First-principles data

[r²SCAN+SOC] Ga2In3N4As (R3m), +2.25% uniaxial strain along [0001]: atomic volume = 16.2 Å³/atom
[LDA] MgHfN2 (R-3m), at 10 GPa: calculated band gap = 1.01 eV
[PBEsol] IrAgTl2Cl6 (P-3m1): B0 = 14 GPa
[PET-OMAD-S+D3(BJ) (machine-learned potential)] AlGa2NP2 (P3m1) (remark: without LO-TO splitting): top zone-centre optical mode = 684 cm^-1
[r²SCAN+SOC] ZrHfCSe (P6_3mc), on the lattice of HfZrCS: DOS within ~0.2 eV of EF = 0.166 states/eV per atom
[PET-OMat-S (machine-learned potential)] GaMo2C (R-3m), on the lattice of Cr2GaC (remark: without LO-TO splitting): top zone-centre optical mode = 753 cm^-1
[PET-MAD-S 1.6 (machine-learned potential)] AgRbSe (P6_3/mmc) (remark: without LO-TO splitting): top zone-centre optical mode = 150 cm^-1
[HSE06+D3(BJ)] VSn2S3Se3 (R3), +2.4% biaxial strain in the (0001) plane, other dimensions held: calculated band gap = 0.00 eV
[LDA] BiKSSe (R3m): electron effective mass m* = 0.19 m0
[HSE06] AgAuCaGe2 (F222): calculated band gap = 0.00 eV
[HISS+SOC] Mo4CaBaO8 (Amm2), +3.6% uniaxial strain along [001]: calculated band gap = 0.00 eV
[PBEsol] Mg3SSeTe (Cm): calculated band gap = 1.89 eV
[r2SCAN] PtRh2Sc3 (P4/mmm): lattice constant a = 3.228 Å, cell length c = 9.757 Å, mass density = 8.748 g/cm³, avg. NN distance rNN = 2.798 Å
[PBEsol] SrLa2Cu (P4mm): ρ(300 K) = 84.5 uOhm cm
[HSEsol+SOC] ReLi3O4 (I-42m): calculated band gap = 2.03 eV
[r2SCAN] GaMoB4 (P6/mmm): mass density = 6.105 g/cm³, avg. NN distance rNN = 1.994 Å, lattice constant a = 3.000 Å, cell length c = 7.290 Å, average nearest-neighbor distance at the 12-coordinate Ga site = 2.620 Å
[r2SCAN] Hf2CAs (R3m): basal-plane ρe-ph at 300 K = 34.69 uOhm cm, ρph(300 K) along c = 69.22 uOhm cm, EPC constant λ = 0.607, mean free path of electrons at 300 K = 3.528 nm
[LDA] CdBaOSe (P6_3mc), +1.5% biaxial strain in the (0001) plane (remark: without LO-TO splitting): top zone-centre optical mode = 514 cm^-1
[BEEF-vdW] TiNi4Ga (Cmmm): DOS within ~0.2 eV of EF = 0.887 states/eV per atom
[r2SCAN] RbPbIrH6 (P3m1): static k value = 20.2
[MACE-MPA-0 (machine-learned potential)] ZnB2SiO6 (R-3): lowest optical phonon frequency at Γ (imaginary shown as negative) = 163.7 cm^-1
[r2SCAN] Al2ZnNiEu (I4mm): B0 = 78 GPa
[RS-DDH+SOC] BiCaS2Br (C2/m), +3% biaxial strain in the (010) plane, other dimensions held: calculated minimum direct band gap = 2.709 eV
[evGW0@r²SCAN] sphalerite (ZnS), -1% biaxial strain in the (110) plane: calculated band gap = 3.77 eV [measured: unstrained ZnS (sphalerite, F-43m): band gap 3.6 eV (at Γ)]
[LDA] chalcopyrite SnCdAs2, +0.8% biaxial strain in the (110) plane (remark: without LO-TO splitting): top zone-centre optical mode = 224 cm^-1
[HSE06] W3Nb2Ta (P4/mmm): atomic volume = 16.7 Å³/atom
[PBEsol] chalcopyrite CdSiAs2, -1% biaxial strain in the (100) plane: atomic volume = 23.4 Å³/atom
[PET-MAD-S 1.6 (machine-learned potential)] Mo5Ta3 (P4mm): lowest optical phonon frequency at Γ (imaginary shown as negative) = 62.63 cm^-1
[HSE06] Ga3La2Ca (P4/mmm), +2.4% uniaxial strain along [001], other dimensions held: DOS within ~0.2 eV of EF = 0.587 states/eV per atom
[r2SCAN] Li2GaAlO4 (I-4): electron effective mass m* = 0.45 m0
[DD-RSH-CAM] K2LuGaO4 (P2/m): calculated band gap = 6.00 eV
[r2SCAN] HfMoS2Te2 (P-6m2) (remark: doubtful: it includes the strain energy of another functional's geometry): formation energy per atom = -0.95 eV/atom